First-principles data

At the r²SCAN level, orthorhombic PtSi (platinum monosilicide) (space group No. 62) (MnP prototype, b < a < c setting, pure shear stress on (010) along [100], other strains free to relax) (remark: in r2SCAN the structure is unstable, or nearly so, even before it's strained) shows a d(Pt–Si) of the most stretched bond at shear strain γ = 17.5% of 3.135 Å, a d(Pt–Si) of the most stretched bond at shear strain γ = 21% of 3.242 Å, a d(Pt–Si) of the most stretched bond at shear strain γ = 24.5% of 3.348 Å, a d(Pt–Si) of the most stretched bond at shear strain γ = 28% of 3.454 Å and a d(Pt–Si) of the most stretched bond at shear strain γ = 29.8% of 3.513 Å.